* 3C-silicon carbide [F-43m], Fe dopant on a C site (Fe$_{\mathrm{C}}$), charge +1, 1 unpaired electron, Fe relaxed off the site, like an interstitial beside a vacancy, no free-carrier scattering, 1e20 defects/cm³: PBEsol (partly with r2SCAN force constants) + T-matrix and Boltzmann transport (remark: the same calculation in r2SCAN missed its lab check on dopants that give free carriers; the defect's scattering is probably a little low; leaves out scattering by the defect's spin or reorientation; may not be converged in the phonon mesh; from a small supercell, whose images affect the defect strongly; rough, as it relaxed to another structure than r2SCAN's; that move may be an artifact of one k-point; sensitive to a small gap between the defect's levels) lattice thermal conductivity at 300 K (free paths limited by boundaries to 20 nm) 24.7 W/(m K), lattice thermal conductivity at 300 K (free paths limited by boundaries to 100 nm) 44.9 W/(m K), lattice thermal conductivity at 300 K (free paths limited by boundaries to 1000 nm) 66.6 W/(m K)